First-principles data

Calculations on HfTiSi2As2 (P4mm) with r2SCAN meta-GGA yield an interband ε2 (0.5 eV) of 32, an interband ε2 (0.75 eV) of 18, an interband ε2 (1 eV) of 18, an interband ε2 (1.25 eV) of 13, an interband ε2 (1.5 eV) of 12 and an interband ε2 (2 eV) of 15.
With r2SCAN meta-GGA, we obtain for La12SnSi5 (Immm) a net magnetic moment of 0.00 μB/atom.
With r2SCAN meta-GGA, we obtain for Rb3Cu8Se6 (C2/m) a formation energy of -0.56 eV/atom.
Calculations on La3BiO2 (I4/mmm) with r2SCAN meta-GGA yield a volume of 23.9 Å³/atom.